DFT results

According to r2SCAN, an O atom (bonded to 3 In and 1 Ga; 3.55 Å from the defect) at interstitial H (charge -1; as a hydroxyl; nearest metals In at 2.4 Å, In at 2.5 Å, In at 2.5 Å, In at 2.9 Å and Ga at 3.2 Å) in amorphous indium gallium oxide with an atomic In:Ga ratio of 2:1 (remark: such values missed their lab check; a learned potential made the glass; it may ionize in a larger cell; metals trap two of the electrons, and in HSE06 such forms are almost never as stable as charge +1; includes a lasting rearrangement of the glass) has a ¹⁷O quadrupole coupling constant (C_Q) of 3.05 MHz and a η (EFG) of 0.77. At the r2SCAN with semicore states level, an O atom (bonded to 1 In and 2 Ga at 1.82 to 2.13 Å) in amorphous indium gallium oxide with an atomic In:Ga ratio of 1:5 (defect-free quenched configuration #4) (remark: such values missed their lab check; a learned potential made the glass) shows a ¹⁷O quadrupole coupling constant (C_Q) of 5.00 MHz. According to LAK on r2SCAN geometries, an O atom (bonded to 2 Ga and 1 Zn; 2.65 Å from the defect) at an O vacancy (charge 0; the missing O was bonded to 2 Ga and 1 Zn; nearest metals Ga at 1.4 Å, Ga at 1.6 Å, Zn at 2.3 Å, Ga at 2.8 Å and Ga at 3.2 Å) in amorphous gallium zinc oxide with an atomic Ga:Zn ratio of 5:1 (remark: such values missed their lab check; a learned potential made the glass) has a ¹⁷O quadrupole coupling constant (C_Q) of 5.72 MHz. At the LAK on r2SCAN geometries level, an O atom (bonded to 2 In and 1 Ga; to 2 In and 2 Ga without the defect; 2.57 Å from the defect) at interstitial H (charge -1; as a hydroxyl; nearest metals Ga at 2.4 Å, In at 2.7 Å, Ga at 2.8 Å, Ga at 3.0 Å and Ga at 3.0 Å) in amorphous InGaZnO_x (In/Ga/Zn molar ratio 3/2/1) (remark: such values missed their lab check; a learned potential made the glass; metals trap two of the electrons, and in HSE06 such forms are almost never as stable as charge +1) shows a ¹⁷O quadrupole coupling constant (C_Q) of 2.98 MHz. According to LAK on r2SCAN geometries, an O atom (bonded to 3 Ga; 3.89 Å from the defect) at an O vacancy holding one H (charge -1; as H on metal; the missing O was bonded to 3 Ga; nearest metals Ga at 1.5 Å, Ga at 1.7 Å, Ga at 2.0 Å, Ga at 3.1 Å and Ga at 3.3 Å) in amorphous Ga2O3 (remark: such values missed their lab check; a learned potential made the glass; metals trap two of the electrons) has a ¹⁷O quadrupole coupling constant (C_Q) of 5.95 MHz. At the r2SCAN level, an O atom (bonded to 1 In and 3 Ga; 3.00 Å from the defect) at an O vacancy holding one H (charge -1; as H on metal; the missing O was bonded to 1 In, 1 Ga and 2 Zn; nearest metals Zn at 1.8 Å, Zn at 1.9 Å, Ga at 2.1 Å, In at 2.4 Å and In at 3.4 Å) in amorphous In-Ga-Zn oxide (In:Ga:Zn = 2:3:1) (remark: such values missed their lab check; a learned potential made the glass; metals trap two of the electrons, and in HSE06 such forms are almost never as stable as charge +1) shows a ¹⁷O quadrupole coupling constant (C_Q) of 2.95 MHz and a η (EFG) of 0.55. At the LAK on r2SCAN geometries level, an O atom (bonded to 1 Ga and 2 Zn at 1.81 to 1.93 Å) in amorphous gallium zinc oxide with an atomic Ga:Zn ratio of 1:1 (defect-free quenched configuration #3) (remark: such values missed their lab check; a learned potential made the glass; the sign means little, as η is near 1) shows a ¹⁷O quadrupole coupling constant (C_Q) of -4.46 MHz. At the LAK on r2SCAN geometries level, an O atom (bonded to 2 In and 2 Zn; 2.72 Å from the defect) (the lower in coupling of 2 such) at an O vacancy holding two H (charge 0; as two H on metals; the missing O was bonded to 3 In and 1 Zn; nearest metals Zn at 2.3 Å, In at 2.3 Å, In at 2.4 Å, In at 2.5 Å and In at 3.0 Å) in amorphous InGaZnO_x (In/Ga/Zn molar ratio 1/3/6) (remark: such values missed their lab check; a learned potential made the glass) shows a ¹⁷O quadrupole coupling constant (C_Q) of -1.67 MHz. At the LAK on r2SCAN geometries level, an O atom (bonded to 1 Ga and 2 Zn; 2.98 Å from the defect) (the lower in coupling of 2 such) at interstitial H (charge -1; as H on metal; nearest metals Zn at 1.7 Å, Zn at 1.8 Å, Zn at 2.8 Å, Zn at 3.3 Å and Zn at 3.4 Å) in amorphous gallium zinc oxide with an atomic Ga:Zn ratio of 1:5 (remark: such values missed their lab check; a learned potential made the glass; usually not the lowest form at this charge) shows a ¹⁷O quadrupole coupling constant (C_Q) of 4.25 MHz. According to r2SCAN with semicore states, an O atom (bonded to 1 In and 2 Ga at 1.84 to 2.16 Å) (the higher in coupling of 2 such) in amorphous indium gallium oxide with an atomic In:Ga ratio of 1:2 (defect-free quenched configuration #5) (remark: such values missed their lab check; a learned potential made the glass) has a ¹⁷O quadrupole coupling constant (C_Q) of 6.07 MHz. At the r2SCAN with semicore states level, an O atom (bonded to 2 In and 1 Zn at 1.93 to 2.14 Å) in amorphous InGaZnO_x (In/Ga/Zn molar ratio 2/1/3) (defect-free quenched configuration #3) (remark: such values missed their lab check; a learned potential made the glass) shows a ¹⁷O quadrupole coupling constant (C_Q) of 4.56 MHz. According to r2SCAN with semicore states, an O atom (bonded to 3 In and 1 Zn at 2.12 to 2.32 Å) in amorphous indium zinc oxide with an atomic In:Zn ratio of 5:1 (defect-free quenched configuration #7) (remark: such values missed their lab check; a learned potential made the glass) has a ¹⁷O quadrupole coupling constant (C_Q) of 3.66 MHz. According to HSE06 on r2SCAN geometries, an O atom (bonded to 1 Ga and 2 Zn; 3.56 Å from the defect) at interstitial H (charge -1; as a hydroxyl; nearest metals Zn at 2.4 Å, Zn at 2.4 Å, Zn at 2.4 Å, Ga at 2.6 Å and In at 2.7 Å) in amorphous InGaZnO_x (In/Ga/Zn molar ratio 1/3/2) (remark: such values missed their lab check; a learned potential made the glass; metals trap two of the electrons, and in HSE06 such forms are almost never as stable as charge +1; includes a lasting rearrangement of the glass) has a ¹⁷O quadrupole coupling constant (C_Q) of 5.02 MHz. According to r2SCAN with semicore states, an O atom (bonded to 1 In, 2 Ga and 1 Zn at 1.88 to 2.26 Å) in amorphous InGaZnO_x (In/Ga/Zn molar ratio 1/2/1) (defect-free quenched configuration #7) (remark: such values missed their lab check; a learned potential made the glass) has a ¹⁷O quadrupole coupling constant (C_Q) of 3.25 MHz. According to LAK on r2SCAN geometries, an O atom (bonded to 2 In and 2 Zn; 3.75 Å from the defect) at an O vacancy (charge +2; the missing O was bonded to 2 In, 1 Ga and 1 Zn; nearest metals Zn at 2.3 Å, In at 2.5 Å, In at 2.7 Å, Ga at 2.9 Å and In at 3.1 Å) in amorphous InGaZnO_x (In/Ga/Zn molar ratio 3/1/1) (remark: such values missed their lab check; a learned potential made the glass) has a ¹⁷O quadrupole coupling constant (C_Q) of 2.74 MHz. According to r2SCAN, an O atom (bonded to 1 In and 2 Ga; 2.64 Å from the defect) at interstitial H (charge +1; as a hydroxyl; nearest metals Zn at 2.4 Å, Ga at 2.5 Å, Ga at 2.5 Å, In at 2.7 Å and In at 2.8 Å) in amorphous InGaZnO_x (In/Ga/Zn molar ratio 1/4/1) (remark: such values missed their lab check; a learned potential made the glass) has a ¹⁷O quadrupole coupling constant (C_Q) of 5.51 MHz and a η (EFG) of 0.17. At the LAK on r2SCAN geometries level, an O atom (neighbours Zn at 1.89 Å (which has 4 O), Zn at 1.90 Å (4 O), In at 2.19 Å (5 O); 3.12 Å from the defect) at an O vacancy (charge 0; the missing O was bonded to 2 In and 2 Zn; nearest metals Zn at 1.5 Å, Zn at 1.6 Å, In at 2.3 Å, In at 2.6 Å and Zn at 2.9 Å) in amorphous In-Zn oxide (In:Zn = 1:2) (remark: such values missed their lab check; a learned potential made the glass) shows a ¹⁷O quadrupole coupling constant (C_Q) of 3.61 MHz and a η (EFG) of 0.08. According to HSE06 on r2SCAN geometries, an O atom (bonded to 2 In and 1 Ga; 3.33 Å from the defect) at an O vacancy (charge 0; the missing O was bonded to 2 In and 1 Ga; nearest metals In at 1.7 Å, Ga at 1.8 Å, In at 2.6 Å, Zn at 3.7 Å and Ga at 3.8 Å) in amorphous In-Ga-Zn oxide (In:Ga:Zn = 10:1:1) (remark: such values missed their lab check; a learned potential made the glass) has a ¹⁷O quadrupole coupling constant (C_Q) of 5.04 MHz. According to r2SCAN, an O atom (bonded to 4 In; 2.91 Å from the defect) at an O vacancy holding two H (charge 0; as two H on metals; the missing O was bonded to 4 In; nearest metals In at 1.7 Å, In at 2.4 Å, In at 2.4 Å, In at 2.8 Å and Zn at 3.7 Å) in amorphous indium zinc oxide with an atomic In:Zn ratio of 2:1 (remark: such values missed their lab check; a learned potential made the glass; includes a lasting rearrangement of the glass) has a ¹⁷O quadrupole coupling constant (C_Q) of 2.85 MHz and a η (EFG) of 0.65. According to LAK on r2SCAN geometries, an O atom (bonded to 2 Ga and 2 Zn at 1.88 to 2.08 Å) in amorphous gallium zinc oxide with an atomic Ga:Zn ratio of 1:2 (defect-free quenched configuration #6) (remark: such values missed their lab check; a learned potential made the glass) has a ¹⁷O quadrupole coupling constant (C_Q) of -2.04 MHz. At the LAK on r2SCAN geometries level, an O atom (bonded to 2 Ga and 1 Zn; 2.59 Å from the defect) at interstitial H (charge -1; as H on metal; nearest metals Ga at 1.6 Å, Ga at 2.5 Å, Ga at 2.9 Å, Ga at 3.0 Å and Ga at 3.2 Å) in amorphous gallium zinc oxide with an atomic Ga:Zn ratio of 2:1 (remark: such values missed their lab check; a learned potential made the glass; usually not the lowest form at this charge) shows a ¹⁷O quadrupole coupling constant (C_Q) of 4.63 MHz. According to LAK on r2SCAN geometries, an O atom (bonded to 2 In and 1 Zn; 3.48 Å from the defect) at an O vacancy holding one H (charge +1; as H on metal; the missing O was bonded to 3 In and 1 Zn; nearest metals In at 2.0 Å, In at 2.3 Å, Zn at 2.6 Å, In at 2.7 Å and In at 3.6 Å) in amorphous indium zinc oxide with an atomic In:Zn ratio of 1:3 (remark: such values missed their lab check; a learned potential made the glass) has a ¹⁷O quadrupole coupling constant (C_Q) of 4.25 MHz. At the r2SCAN with semicore states level, an O atom (bonded to 2 In and 1 Zn at 1.86 to 2.10 Å) in amorphous InGaZnO_x (In/Ga/Zn molar ratio 1/1/4) (defect-free quenched configuration #6) (remark: such values missed their lab check; a learned potential made the glass) shows a ¹⁷O quadrupole coupling constant (C_Q) of 5.21 MHz. According to LAK on r2SCAN geometries, an O atom (bonded to 2 In, 1 Ga and 1 Zn; 3.44 Å from the defect) at an O vacancy with one H 3.4 Å away (charge -1; as H on metal; the missing O was bonded to 3 In and 1 Ga; the metals nearest to the vacant site are Ga at 1.5 Å, Zn at 1.9 Å, Ga at 2.2 Å, Zn at 3.2 Å and Ga at 3.3 Å) in InGaZnO4 (amorphous) (remark: such values missed their lab check; a learned potential made the glass; metals trap two of the electrons, and in HSE06 such forms are almost never as stable as charge +1) has a ¹⁷O quadrupole coupling constant (C_Q) of 1.88 MHz. According to r2SCAN, an O atom (bonded to 3 In and 1 Zn; 3.03 Å from the defect) at an O vacancy holding one H (charge +1; as H on metal; the missing O was bonded to 2 In and 2 Zn; nearest metals Zn at 1.9 Å, In at 2.2 Å, In at 2.4 Å, Zn at 2.7 Å and Zn at 3.6 Å) in amorphous indium zinc oxide with an atomic In:Zn ratio of 1:5 (remark: such values missed their lab check; a learned potential made the glass) has a ¹⁷O quadrupole coupling constant (C_Q) of 2.36 MHz and a η (EFG) of 0.89.